First-principles data

Formula, Symmetry, Theory, Result
BaReH9 (barium rhenium hydride), P6_3/mmc, "r2SCAN, of the electrons alone, at long wavelengths", refractive index n 1.888; birefringence magnitude 0.065
Na4BaTe2 (sodium barium telluride), R-3m, r2SCAN+rVV10, magnetic moment 0.00 Bohr magnetons per atom